Calculated properties

CaAgAs (space group I4/mmm); GGA-PBEsol; energy of formation: -0.65 eV/atom
Na3BiS4 (sodium bismuth sulfide) (space group I-42m); HSE; bulk modulus: 22 GPa